Simulation summary

formula & space group & system & theory & formation energy [eV] \\
\hline
Cu6Hg3Sb4S12 & R3 & neutral Cu vacancy, Cu-rich & DFT (r2SCAN) & 0.58 \\
Y$_{2}$PbO & P4/nmm & neutral Y vacancy defect, under yttrium-rich conditions & DFT (r2SCAN) & 1.48 \\
Zr3Te2S4 & P3m1 & neutral Zr vacancy, Zr-rich & DFT (r2SCAN) & 5.01 \\
Mg2MnWO6 & R3 & neutral O vacancy, O-rich & r2SCAN+U & 5.74 \\
Sc$_{3}$InO$_{2}$ & Pmmn & neutral O vacancy defect, under oxygen-rich conditions & DFT (r2SCAN) & 6.44 \\
Cu$_{2}$CdGeTeS$_{3}$ & Cm & neutral Cu vacancy defect, under copper-rich conditions & DFT (r2SCAN) & 0.36 \\
Zr$_{3}$GeN & Cmcm & neutral N vacancy defect, under nitrogen-rich conditions & DFT (r2SCAN) & 4.48 \\
LaCuTeSe & P2$_{1}$/c & neutral Cu vacancy defect, under copper-rich conditions & r2SCAN+rVV10 & 0.22 \\
Ag$_{2}$ZnSiO$_{4}$ & Pc & neutral O vacancy defect, under oxygen-rich conditions & r2SCAN+rVV10 & 3.72 \\
HfNi$_{6}$Si$_{4}$ & R$\bar{3}$m & neutral Ni vacancy defect, under nickel-rich conditions & DFT (r2SCAN) & 1.29 \\
spinel Mg$_{2}$GeO$_{4}$ & - & neutral O vacancy defect, under oxygen-rich conditions & hybrid DFT (HSE06) & 4.78 \\
Bi3AsTe2 & C2/c & neutral Te vacancy, Te-rich & r2SCAN+rVV10 & -0.32 \\